At the r2SCAN and HSE06 level, monoclinic Cu₂VO₇As (space group Cm) shows a strongest infrared line of 736 cm-1, a strongest infrared line's intensity of 1864 km/mol, a total infrared intensity of 9138 km/mol and a highest polar longitudinal frequency of 1019 cm-1. At the r²SCAN level, triclinic Na₂BSO₄F₃ (space group P-1) shows a strongest infrared line of 925 cm-1, a strongest infrared line's intensity of 758 km/mol, a total infrared intensity of 4755 km/mol and a highest polar longitudinal frequency of 1291 cm-1.